Calculated properties

formula; system; theory; remark; result
a-In-Ga-O (cation ratio In:Ga = 1:1); "O atom (bonded to 3 Ga; 3.23 Å from the defect) at an O vacancy holding one H (charge -1; as H on metal; the missing O was bonded to 1 In and 2 Ga; nearest metals Ga at 1.9 Å, Ga at 2.0 Å, In at 2.2 Å, In at 3.1 Å and Ga at 3.2 Å)"; r2SCAN meta-GGA; "not checked against measurements; a learned potential made the glass; it may ionize in a larger cell; metals trap two of the electrons, and in HSE06 such forms are almost never as stable as charge +1; without the cell's charged background, about 0.2 eV higher per unit of positive charge; with the core hole its sign may differ"; "initial-state O 1s binding-energy shift (relative to its element's mean in the defect-free film) 0.45 eV; initial-state O 1s binding-energy shift (relative to the same atom without the defect) -0.02 eV"
Ru-doped Σ3 (111)[1-10] symmetric tilt grain boundary of fcc Rh; on an Rh site in the boundary plane, one solute per 0.75 nm²; r2SCAN meta-GGA; this method missed its lab check; segregation energy from a substitutional site in bulk Rh (negative if bound) -0.03 eV